First-principles data

Within r2SCAN+rVV10//rev-vdW-DF2, the decomposition of surface-bound Mo(CH2CHCHCH2)3 to surface-bound Mo(CH2CHCHCH2)2(CH2CHCCH2) and hydrogen adatom on Mo(110) (remark: this method puts whole depositions too far uphill) is found to have a ΔE_r (each adsorbed species calculated separately) of -0.71 eV.

Within rev-vdW-DF2, conversion of the ring species cyclo[CCH2CH2CHCHCHCH2CH]* to cyclo[CCCH2CH2CHCHCHCH2]* with release of H* onto Rh(211) (remark: not checked against measurements) is found to have a ΔE_r (each adsorbed species calculated separately) of -0.58 eV.

Within optB88-vdW//r2SCAN+rVV10, the reaction [CH3O3S]* + HfCl4 → Cl* + [CH3O3S]HfCl3 at a full inhibitor layer of methanesulfonic acid (bound by MeSO3H + OH* → CH3SO3* + H2O; 3.4 per nm²), less one molecule per cell, on amorphous SiO2 with 4.1 OH/nm² (supercell area of 1.45 nm²) (remark: not checked against measurements; one patch of a glass that a learned potential made; the slab has a lower form) is found to have an E(adsorbed products) − E(separated reactants) of -0.74 eV.

Within rev-vdW-DF2, the reaction H2O* + O* → 2 OH* on Ni/Si-terminated NiSi(010) (axes b < a < c) (remark: not checked against measurements) is found to have a ΔE_r (each adsorbed species calculated separately) of -0.56 eV.

Within optB88-vdW//r2SCAN+rVV10, the reaction O-H* + Ru(EtCp)(dmpd) → O-Ru(EtCp)* + Hdmpd (Ru(EtCp)(dmpd) = (2,4-dimethylpentadienyl)(ethylcyclopentadienyl)ruthenium) on amorphous HfO2 with 6.7 OH per nm² (1.19 nm² cell) (remark: not checked against measurements; one patch of a glass that a learned potential made) is found to have an E(adsorbed products) − E(separated reactants) of -0.93 eV, an E(separated products) − E(separated reactants) of 0.34 eV and an energy of desorption of the volatile product of 1.27 eV.

the reaction Ru(C6H6)(chd)* → Ru(cyclo[CCHCHCHCHCH])(chd)* + H* on Ru(0001) precovered with 3.8 CO per nm² (1.59 nm² cell, chd: 1,3-cyclohexadiene) was studied in optB88-vdW//rev-vdW-DF2 (remark: this method puts whole depositions too far uphill), where its ΔE_r (each adsorbed species calculated separately) equals -2.20 eV.

Within optB88-vdW//r2SCAN+rVV10, the reaction [C6H13S]* + Mo(CO)6 → [C6H13S]Mo(CO)5* + CO at a full inhibitor layer of hexanethiol (bound by HexSH → C6H13S* + ½ H2; 6.1 per nm²), less one molecule per cell, on bare tungsten(110) (supercell area of 1.48 nm²) (remark: not checked against measurements; other bonds change too; the reference layer relaxed to a lower form) is found to have an E(adsorbed products) − E(separated reactants) of -1.39 eV and an E(separated products) − E(separated reactants) of 0.01 eV.

Within r2SCAN+rVV10//rev-vdW-DF2, the detachment of the N,N'-dimethylacetamidinate ligand from Al(Me-amd)Cl* to form AlCl* + Me-amd* on RhAl(110) with a mixed Al–Rh top layer (Me-amd: N,N'-dimethylacetamidinate) (remark: this method puts whole depositions too far uphill) is found to have a ΔE_r (each adsorbed species calculated separately) of 0.19 eV.

Within r2SCAN+rVV10//rev-vdW-DF2, the reaction Ta(CH3NCH2)(N(CH3)2)4* → Ta(N(CH3)2)4* + CH3NCH2* on Al-terminated Al3Ta(110) (remark: this method puts whole depositions too far uphill) is found to have a ΔE_r (each adsorbed species calculated separately) of -0.99 eV.

the reaction Ti(N(CH3)2)2(NH2)Cl* → Ti(N(CH3)2)2(NH)Cl* + H* on N/Ti-terminated TiN(100) was studied in r2SCAN+rVV10//rev-vdW-DF2 (remark: this method puts whole depositions too far uphill), where its ΔE_r (each adsorbed species calculated separately) equals 0.30 eV.

Within optB88-vdW//rev-vdW-DF2, the splitting of Al(CH3)3F* into Al(CH3)2F* and CH3* on the Al3Ti(110) surface with aluminum as the outermost layer (remark: this method puts whole depositions too far uphill) is found to have a ΔE_r (each adsorbed species calculated separately) of -0.29 eV.

The reaction MoF6 → MoF5* + F* on bare cubic TaN(100), distorted (supercell area of 1.54 nm²) was studied in rev-vdW-DF2//r2SCAN+rVV10 (remark: not checked against measurements; its electronic state is in doubt; the ideal slab's distortion is peculiar to this cell), where its E(adsorbed products) − E(separated reactants) equals -7.28 eV.

The reaction H* + H* → H2(g) (recombinative desorption) at two neighbouring atoms of a step's edge (Si-H and Si-H) on H-terminated Si(001)-(2×1) with nonrebonded SB steps (surface supercell of 4.73 nm²) was studied in RPBE//r2SCAN+rVV10 (remark: not checked against measurements), where its reaction energy to the separated products equals 2.04 eV.

Within RPBE//rev-vdW-DF2, scission of surface-bound IrH(CO)2 into surface-bound IrH(CO) and CO on Ir(111) (remark: this method puts whole depositions too far uphill) is found to have a ΔE_r (each adsorbed species calculated separately) of -0.06 eV.

The reaction N-H* + SiMe3(NMe2) → N-SiMe3* + HNMe2 (SiMe3(NMe2) = (dimethylamino)trimethylsilane) on amorphous Si3N4 with 4.3 F and 4.3 NH per nm² (1.16 nm² cell) was studied in r2SCAN+rVV10 (remark: not checked against measurements; its edge-sharing tetrahedra may be unusually reactive; one patch of a glass that a learned potential made; the slab has a lower form), where its E(adsorbed products) − E(separated reactants) equals -0.94 eV, its E(separated products) − E(separated reactants) equals -0.49 eV and its energy of desorption of the volatile product equals 0.45 eV.

scission of surface-bound CH3NC(CH3)(O)O into surface-bound CH3C(O)O and CH3N on Cu(111) was studied in rev-vdW-DF2 (remark: not checked against measurements), where its ΔE_r (each adsorbed species calculated separately) equals -1.25 eV.

Within HSE06-D3(BJ)//r2SCAN+rVV10, the reaction N-H* + hexyne → N-(hexyne·H)* (hexyne = 3-hexyne) on AlN(0001), with NH2 on three in four of the top Al atoms and NH3 on the rest (1.00 nm² cell) (remark: not checked against measurements; the polar slab has an unscreened field) is found to have a reaction energy to the adsorbed products relative to the separated reactants (annealed surface) of -0.44 eV.

Within rev-vdW-DF2 on r2SCAN+rVV10 geometries, the reaction Ta-O + H2 → Ta-H + H-O of one molecule with one Ta-O bond in amorphous Ta2O5 (at one 2.02 Å bond picked as typical, with the attacked Ta bonded to 6 O, and the leaving O to 2 Ta at an angle of 167° to the bond) (remark: the same calculation in r2SCAN+rVV10 missed its lab check on reaction energies; a learned potential made the glass; other bonds change too; the search is unsure in glasses with a metal; reducing the cations instead may be far more favourable; the attacked bond doesn't fully break) is found to have a ΔE_r with respect to the isolated gas molecule and the empty glass host (exothermic if < 0) of 1.18 eV.

The reaction Si-O + H2O → Si-OH + H-O of one molecule with one Si-O bond in non-crystalline SiOₓ of composition x = 1.75 (Si40O70 cell) (lowest of all such bonds tested) was studied in r2SCAN on r2SCAN+rVV10 geometries (remark: the same calculation in r2SCAN+rVV10 missed its lab check on reaction energies; the glass is a bond-switching model), where its ΔE_r with respect to the isolated gas molecule and the empty glass host (exothermic if < 0) equals -0.52 eV.

Within rev-vdW-DF2, the reaction TiBr4* + H* → TiBr3* + HBr* on Si-terminated C54-TiSi2(111) (remark: this method puts whole depositions too far uphill) is found to have a ΔE_r (each adsorbed species calculated separately) of 0.95 eV.

Within RPBE//rev-vdW-DF2, the reaction acac* → CH3CCHC(CH3)O* + O* on Co/Si-terminated CoSi(100) (acac: acetylacetonate) (remark: not checked against measurements) is found to have a ΔE_r (each adsorbed species calculated separately) of 0.26 eV.

CoH(ads) → Co(ads) + H(ads) on mixed Al/Co-terminated CoAl(110) was studied in r2SCAN+rVV10//rev-vdW-DF2 (remark: this method puts whole depositions too far uphill; the energy of spin polarization is rev-vdW-DF2's; the program warned about an electronic state; the slab's lower magnetic state isn't used), where its ΔE_r (each adsorbed species calculated separately) equals -0.35 eV.

the reaction AlH2(MeCp)* → AlH2* + (MeCp)* on Al/Sc-terminated Al3Sc(111) was studied in optB88-vdW//rev-vdW-DF2 (remark: this method puts whole depositions too far uphill), where its ΔE_r (each adsorbed species calculated separately) equals -0.91 eV.

Within optB88-vdW//rev-vdW-DF2, the reaction PtCl2(CO)2* → PtCl2(CO)* + CO* on Si-terminated PtSi(011) (axes b < a < c) (remark: this method puts whole depositions too far uphill; a pose with a barely broken bond is lower) is found to have a ΔE_r (each adsorbed species calculated separately) of -0.46 eV.

Within RPBE//r2SCAN+rVV10, the ligand transfer O* + SOCl2 → O-SOCl* + Cl*, which hands Cl to a top Ni atom (originally bonded to 5 O) on clean NiO(100) (cell area 1.38 nm²) (remark: not checked against measurements) is found to have a ΔE_rxn (separated reactants → product) of -0.24 eV.

Within r2SCAN+rVV10//rev-vdW-DF2, the splitting of Co(CO)3(NO)* into Co(CO)3* and NO* on the CoSi2(111) surface with silicon as the outermost layer (remark: this method puts whole depositions too far uphill) is found to have a ΔE_r (each adsorbed species calculated separately) of -1.46 eV.

the reaction MoO2* → MoO* + O* on Si-terminated tetragonal MoSi2(112) precovered with 16.9 Si per nm² (1.24 nm² cell) was studied in optB88-vdW//rev-vdW-DF2 (remark: this method puts whole depositions too far uphill; the surface itself rearranges; the layer rearranges into a lower form than its reference; the layer has a lower arrangement that the search missed), where its ΔE_r (each adsorbed species calculated separately) equals 0.03 eV.

Within rev-vdW-DF2//r2SCAN+rVV10, the reaction O-H* + MoCl5 → O-MoCl4* + HCl on amorphous Al2O3 with 7.2 OH/nm² (supercell area of 1.11 nm²) (remark: not checked against measurements; one patch of a glass that a learned potential made; the slab has a lower form) is found to have an overall energy change from isolated reactants to isolated products (with annealing of the surface) of -1.41 eV.

Within r2SCAN+rVV10//rev-vdW-DF2, the dissociation of Mo(NH2)F3* into MoF3* and NH2* on Mo/N-terminated β-Mo2N(001) (remark: this method puts whole depositions too far uphill; may include the slab's own magnetism) is found to have a ΔE_r (each adsorbed species calculated separately) of 0.95 eV.

Within optB88-vdW//rev-vdW-DF2, the reaction Ir(CH2CHCH2)3* + H* → Ir(CH2CHCH2)2* + CH3CHCH2* on Al/Ir-terminated IrAl(110) (remark: this method puts whole depositions too far uphill; a bond is so stretched that an adsorbate may be little more than its pieces) is found to have a ΔE_r (each adsorbed species calculated separately) of -2.37 eV.

The reaction O-H* + HfCp(OMe)3 → O-Hf(OMe)3* + CpH (HfCp(OMe)3 = (cyclopentadienyl)trimethoxohafnium) on wurtzite-type CoO(0001) surface with a bridging OH coverage of 5.7 nm⁻² (model of the native oxide of Co) (supercell area of 1.40 nm²) was studied in HSE06-D3(BJ)//r2SCAN+rVV10 (remark: not checked against measurements; other bonds change too), where its E(adsorbed products) − E(separated reactants) equals -2.10 eV, its E(separated products) − E(separated reactants) equals -1.58 eV and its energy of desorption of the volatile product equals 0.52 eV.

Within RPBE//rev-vdW-DF2, the reaction Al(dmap)Cl* → AlCl* + dmap* on Al/Ni-terminated NiAl(110) (dmap: 1-dimethylamino-2-propoxide) (remark: this method puts whole depositions too far uphill) is found to have a ΔE_r (each adsorbed species calculated separately) of 1.16 eV.